Calculated properties

adsorbed HI splitting into H* and I* on the Al/Rh-terminated RhAl (110) facet precovered with 4.9 I per nm², 1.01 nm² cell; optB88-vdW//rev-vdW-DF2 (remark: the same calculation in rev-vdW-DF2 missed its lab check on clean surfaces' barriers; a lower path, on which other bonds change too, may exist); activation barrier for the back reaction starting from separately adsorbed products: 1.46 eV; E_a,app (from the gas-phase reactant): 0.05 eV